DFT results

We ran rVV10 on triclinic C26H26S2 [P-1] (at 2 GPa) (remark: doubtful: the cell isn't fully relaxed) and found that its orientationally averaged effective hole mass (harmonic average) is 1.393 m_0. When orthorhombic RuGa2 [Fddd] (+1% biaxial strain in the (001) plane) is calculated with DFT-HSE06, the calculated lowest direct band-gap energy E_dir is 1.518 eV, the E(ε) − E(0) is 2.372 meV atom⁻¹ and the avg. in-plane stress (+ = tension) is 2.961 GPa. We ran PET-OMat-S (machine-learned potential) on rhombohedral CuAuSn [R-3m] and found that its stiffness matrix element C11 is 117.0 GPa, its stiffness matrix element C12 is 76.88 GPa, its stiffness matrix element C13 is 66.25 GPa, its stiffness matrix element C33 is 108.4 GPa and its stiffness matrix element C44 is -8.68 GPa. When tetragonal PtNiAl2 [P4/mmm] is calculated with SevenNet-0 (machine-learned potential) (remark: doubtful: it relaxed to a cell whose proportions differ from the given one's by over 8%), the formation enthalpy is -0.8 eV/atom. We ran DFT-HSE06 on Ir5Ni3 [I-4m2] and found that its calculated band-gap energy is 0.0 eV. We ran DFT-PBEsol on trigonal Ta6C [P-31m] and found that its cell volume per atom is 16 Å^3/atom. When rhombohedral ordered Hf0.2Zr0.4Ti0.4O2 [R3m] (at 5 GPa) is calculated with DFT-HSE06, the calculated lowest direct band-gap energy E_dir is 3.375 eV. When tetragonal LaCoPb6 [P4/mmm] is calculated with DFT-HSE06, the formation enthalpy is 0.1 eV/atom. We ran SevenNet-0+D3(BJ) (machine-learned potential) on rhombohedral Sr2SI2 [R-3m] and found that its stiffness matrix element C44 is 5.06 GPa and its polycrystalline Poisson's ratio ν (Hill average) is 0.309. We ran MEAM (force field) on hcp cobalt [P63/mmc] and found that its bulk modulus B is 195 GPa. In the lab, it shows a bulk modulus of 191.4 GPa (300 K). When monoclinic Ta2CrFeRu2 [C2/m] (+4.5% uniaxial strain along [100], other dimensions held) is calculated with DFT-r2SCAN, the electronic DOS in a window of about ±0.2 eV centered on the Fermi energy is 1.090 states/eV per atom, the spin polarization P close to the Fermi level is 3.34 %, the maximum local spin moment is 2.595 μB, the E(ε) − E(0) is 52.20 meV atom⁻¹ and the longitudinal stress in uniaxial tension (+) or compression (−) is 14.67 GPa. We ran SCAN on Co6PtNi [Pmm2] and found that its electronic DOS in a window of about ±0.2 eV centered on the Fermi energy is 0.773 states/eV per atom, its spin polarization P close to the Fermi level is -60.64 % and its maximum local spin moment is 1.914 μB. When cubic SrPb3Po4 [Pm-3m] is calculated with DFT-PBEsol, the stiffness matrix element C44 is 11.53 GPa, the polycrystalline Poisson's ratio ν (Hill average) is 0.261, the polycrystalline longitudinal sound velocity is 2.801 km/s, the shear sound speed (polycrystalline) is 1.593 km/s and the Debye temperature from elastic constants is 159.2 K. When tetragonal Ti4FeRh [P4/mmm] (-0.5% uniaxial strain along [110]) is calculated with WC, the calculated band-gap energy is 0.0 eV. When rhombohedral SrCu6F8 [R-3] is calculated with DFT-r2SCAN, the formation enthalpy is -1.7 eV/atom. We ran DFT-PBEsol on trigonal Sn6GeC5 [P3m1] and found that its cell volume per atom is 18 Å^3/atom. We ran r2SCAN+D3(BJ) on monoclinic ordered Bi4Te0.5Se1.5P [Pm] and found that its mean distance d_avg of the 6 nearest atoms from the P site is 2.921 Å. When tetragonal ordered TiIn0.5Al0.5 [P4/mmm] is calculated with DFT-HSE06, the Debye temperature from elastic constants is 456.4 K. When tetragonal V2Ag5 [I4/mmm] is calculated with AM05, the R(589 nm) is 66.09 %, the refractive index at 589 nm is 2.242, the extinction coefficient k at 589 nm is 3.992, the refractive index at 193 nm is 1.042 and the extinction coefficient k at 193 nm is 1.582. When monoclinic FeOCl (iron oxychloride) [P2/c] is calculated with DFT-HSE06, the calculated band-gap energy is 3.0 eV. In experiments on FeOCl (Pmmn), the band gap is 1.9 eV. When La4GePTe2 [Imma] (Imma order with 46% unlike pairs) is calculated with SOGGA, the electronic DOS in a window of about ±0.4 eV centered on the Fermi energy is 0.354 states/eV per atom. We ran GW (G0W0@r2SCAN) on tetragonal K2MnCl4Br2 [I4/mmm] and found that its calculated band-gap energy is 2.7 eV. When NpCuSbO [P4/nmm] is calculated with OFR2, the net magnetic moment μ is 0.8 Bohr magnetons per atom. When NbOI2 [C2/m] is calculated with HSE06+D3, the density is 5.508 g cm⁻³, the mean nearest-neighbour (NN) spacing is 2.371 Å, the a is 15.74 Å, the length of lattice vector b is 3.847 Å, the lattice constant c is 7.490 Å and the lattice angle β of the conventional cell is 105.3 degrees.